Compound, Space group, Method, Intermediate plasma frequency ωp normalized to the smallest ωp
Tm11S14, Cm, r2SCAN meta-GGA, 8.8
KSr2Ca2Pt4Zn2P6, P-3m1, r2SCAN meta-GGA, 18.8